Computed values

Na2H4BO4Cl (P4/nmm) by HSE06 => calculated width of the largest electronic gap close to EF 6.706 eV, calculated HOMO-LUMO energy gap ΔEHL 6.706 eV
Ti4SnN2O (11-20) (P-6m2), 7.6 Å film by LDA (remark: doubtful: it includes the strain energy of another functional's geometry) => E_surf 2.20 J m-2